Simulation summary

| compound | space group | system | theory | remark | result |
|---|---|---|---|---|---|
| orthorhombic Br<sub>2</sub>Na<sub>5</sub>PS<sub>4</sub> | Amm2, orthorhombic | - | HSE | - | calculated band gap 3.9 eV |
| WGaB | Cmcm | (010) surface | r²SCAN | on (010), nearest to Ga | DFT-r2SCAN reaction barrier for H<sub>2</sub> dissociation starting from the free molecule and clean surface 0.09 eV; r2SCAN saddle-point energy for H<sub>2</sub> dissociation 0.09 eV |